DFT results

* Cr5Al2C3 in R-3m: DFT-r2SCAN density 5.36 g/cc
* Ag4Te3S8 in R-3m: DFT-r2SCAN density 5.09 g/cc
* Ba2Mg4In3Al in P-4m2: DFT-r2SCAN density 4.21 g/cc
* CuZn2Ga8 in P4/mmm: DFT-r2SCAN (remark: elastically unstable) density 6.81 g/cc
* YZn2In in Pmma: DFT-r2SCAN (remark: elastically unstable) density 6.88 g/cc
* Ca2MgWN4 in Pmn21: DFT-r2SCAN (remark: elastically unstable) density 4.64 g/cc
* ScCo2Al in Fm-3m: DFT-r2SCAN density 5.99 g/cc
* Sc4NiGa in P21/m: DFT-r2SCAN density 4.35 g/cc
* YCu2F8 in I422: DFT-r2SCAN density 4.24 g/cc
* ZnIn in Pm-3m: DFT-r2SCAN (remark: elastically unstable) density 7.23 g/cc
* Ag2Au2Zn5 in C2/m: DFT-r2SCAN density 10.9 g/cc
* Sr2PtAu3In4 in P-4m2: DFT-r2SCAN density 9.56 g/cc
* Ag4MnSe4 in I-42m: DFT-r2SCAN density 6.58 g/cc
* Ba6AgN in R-3: DFT-r2SCAN density 4.16 g/cc
* InTe2 in Cmcm: r²SCAN+rVV10 (remark: elastically unstable) density 6.65 g/cc
* ScNbSn in P4/nmm: DFT-r2SCAN (remark: elastically unstable) density 6.55 g/cc
* CuSnSeF in P4/nmm: DFT-r2SCAN density 6.58 g/cc
* Sn2Se2S in Cmc21: r²SCAN+rVV10 (remark: elastically unstable) density 5.71 g/cc
* Ca2AuZn3Ge4 in P-4m2: DFT-r2SCAN density 6.54 g/cc
* BiSnF5 in C2/c: DFT-r2SCAN density 5.01 g/cc
* Y2Pt4ZnGe3 in P-4m2: DFT-r2SCAN (remark: elastically unstable) density 11.3 g/cc
* La2GeTaN5 in Cmc21: DFT-r2SCAN density 8.02 g/cc
* Y7Ga3N2 in Cmmm: DFT-r2SCAN (remark: elastically unstable) density 5.44 g/cc
* Zr3VCo8 in R3m: DFT-r2SCAN density 8.18 g/cc